| Formula | Space group | System | Functional | Remark | Result |
|---|---|---|---|---|---|
| trigonal In4Te2SeS | P3m1 | - | PBE+D3(BJ) | - | volume 31.1 Å^3/atom |
| Sb2S3 | - | nanosheet | DFT-PBEsol | without LO-TO splitting | ω_max(Γ) 290 cm^-1 |